Task: estimate the B2GP-PLYP-D3(BJ)//ωB97X-D3(BJ) result for the gas-phase ion-pair formation e⁻ + RuCp(allyl) → RuCp⁺ + allyl⁻ + e⁻ (remark: not checked against measurements).
Answer: thermochemical threshold energy at 0 K 9.23 eV